{"compound": "tetragonal BaLa₂ZnO₅", "space_group": "I4/mcm", "method": "r2SCAN meta-GGA", "electronic permittivity": 4.45, "lowest optical vibration at Γ [cm⁻¹]": 66, "highest vibration at Γ, with the longitudinal shift [cm⁻¹]": 626}
{"compound": "full-Heusler Sr₂AuBi", "method": "r2SCAN+rVV10", "formation energy [eV/atom]": -1.0}
{"compound": "Mg2VO3", "space_group": "Immm", "method": "r2SCAN+U", "bulk modulus [GPa]": 173}
{"compound": "CrVO₄-III", "method": "r2SCAN meta-GGA", "lowest optical vibration [cm⁻¹]": 169}
{"compound": "Ba4Nb2WO12", "space_group": "R-3m", "method": "r2SCANh", "static dielectric constant": 42}
{"compound": "hexagonal Mn₂AlC", "space_group": "P6₃/mmc", "method": "r2SCAN meta-GGA", "theoretical band gap [eV]": 0.0}
{"compound": "orthorhombic Sc₄Sb₃S", "space_group": "Cmmm", "method": "r2SCAN meta-GGA", "net magnetic moment [μB/atom]": 0.0}
{"compound": "trigonal Li₂Pt₂Sn", "space_group": "P-3m1", "system": "(11-22) facet", "method": "r2SCAN+rVV10", "work function [eV]": 3.5}